Calculations on hexagonal Zn2Cu3Ca [P6/mmm, no. 191] with DFT (PBEsol) yield a volume of 15.3 Å³/atom.
With DFT (r2SCAN), we obtain for rhombohedral Sc3SbO7 [R-3c, no. 167] a volume of 12.2 Å³/atom.